Crystal & Case & Functional & Result \\
\hline
gaseous ZrCl3(StBu) & - & PBE0-D3(BJ) & shortest center-to-ligand Zr-Cl distance 2.320 Å; longest Zr–Cl distance from central atom to ligand 2.336 Å; r(Zr-S) between the central atom and the ligand 2.387 Å; intrinsic atomic orbital partial charge on the central zirconium 1.19 e; QTAIM atomic charge q(Zr) at the central atom 2.29 e \\
gaseous ZrCl3(NEtMe) & name: trichloro(ethylmethylamido)zirconium & ωB97X-D3(BJ) & shortest center-to-ligand Zr-Cl distance 2.339 Å; longest center-to-ligand Zr–Cl distance 2.354 Å; zirconium–nitrogen distance 1.964 Å; minimum Cl-Zr-Cl angle 110 °; largest angle subtended at Zr by two Cl atoms 112 °; minimum Cl-Zr-N angle 107 ° \\
gaseous ZrCl4(OMe2) & name: tetrachloro(dimethyl ether)zirconium & ωB97X-D3(BJ) & shortest center-to-ligand Zr-Cl distance 2.330 Å; longest center-to-ligand Zr–Cl distance 2.358 Å; zirconium–oxygen distance 2.364 Å; minimum Cl-Zr-Cl angle 96 °; largest angle subtended at Zr by two Cl atoms 120 °; minimum Cl-Zr-O angle 80 ° \\
gaseous ZrCl3(OSiMe3)⁺ & doublet, cation of: trichloro(trimethylsiloxo)zirconium & ωB97X-D3(BJ) & shortest center-to-ligand Zr-Cl distance 2.301 Å; longest center-to-ligand Zr–Cl distance 2.320 Å; zirconium–oxygen distance 1.970 Å; minimum Cl-Zr-Cl angle 112 °; largest angle subtended at Zr by two Cl atoms 114 °; minimum Cl-Zr-O angle 101 ° \\